[BSE on r2SCAN] NH3OF4 (space group P1): O K-edge XLD = 14.98 Mb, E_CBM − E_peak for the first O K-edge XANES peak (BSE) = 7.3 eV
[BSE on r2SCAN] (O2)NbF6 (space group Immm): O K-edge XLD = 16.84 Mb, E_CBM − E_peak for the first O K-edge XANES peak (BSE) = 3.6 eV